DFT results

Cu3ZnMg4 (space group P4/mmm) by PET-MAD-S 1.6 (machine-learned potential) -> bulk modulus B0 69 GPa
Rh (space group P6_3/mmc), (0001) plane strained biaxially by +1% by r²SCAN -> basal-plane resistivity due to electron-phonon scattering at 300 K 9.210 μΩ cm, c-axis electron-phonon resistivity at 300 K 8.395 μΩ cm, e-ph coupling constant 0.481, electron mean free path (EMFP) at 300 K 5.158 nm; vs measured: unstrained Rh (Fm-3m): resistivity = 4.5 μΩ cm (273 to 373 K), electron–phonon coupling constant = 0.27 (empirical, from tunnelling, Tc and specific heat); unstrained Rh (phase not stated): resistivity = 4.3 μΩ cm (293 K, soft)
LaAlH6 (space group Fm-3m) by PBEsol -> lowest q = 0 optical phonon frequency ν_opt (minus sign if imaginary) -279.9 cm-1
RbKZn2P2 (space group P-3m1) by optB86b-vdW -> calculated Eg 0.84 eV
Bi2RbNaS4 (space group C2) by SevenNet-0 (machine-learned potential) -> formation energy -0.71 eV/atom
Co2Si3 (space group P-3m1) by PBEsol -> intrinsic resistivity at 300 K 22.9 μΩ cm
Cr4VTi (space group F-43m) by HSE06 -> average volume per atom 12.5 Å³ per atom
Al2MgSe4 (space group I-42m), (001) plane strained biaxially by +3% by PBEsol -> average volume per atom 25.4 Å³ per atom
Au2PtBa3As3 (space group R32) by HSE12 -> average volume per atom 27.0 Å³ per atom
Ag5Fe4 (space group I4/mmm) by v2-sregTM -> mean density of states in a window of roughly ±0.2 eV centred on EF 0.458 states/eV per atom, spin polarisation in the vicinity of the Fermi level -36.01 %, maximum local spin moment 2.726 Bohr magnetons
GaMoTi2 (space group P4/mmm), at the lattice parameters of Ti2MoAl by WC -> mean density of states in a window of roughly ±0.2 eV centred on EF 0.674 states/eV per atom, mean Fermi velocity ⟨vF⟩ 3.538 10⁵ m/s
Al3InN2As2 (space group P3m1) by HSE06 -> mean density of states in a window of roughly ±0.2 eV centred on EF 0.050 states/eV per atom